## threefold-coordinated Si atom bonded to two Si and one O, close to the SiO₂/Si(001) interface, 1.2 Å into the Si from interface 1, total charge 0, reaction: Si• + HCl → Si-Cl + H
RPBE results
remark: one path at one site in one model; the released atom ends up bonded, not free; an end point may not be fully relaxed; not checked against measurements
ΔE_rxn (separated reactants → separated products): 0.79 eV

## twofold-coordinated N with a dangling bond (bonded to two Si) near the Si₃N₄/Si(001) interface, 3.0 Å into the amorphous Si3N4 from interface 1, total charge 0, reaction: N• + H2 → N-H + H
LC-ωPBE results
remark: one path at one site in one model; the released atom ends up bonded, not free; an end point may not be fully relaxed; not checked against measurements
ΔE_rxn (separated reactants → separated products): -0.32 eV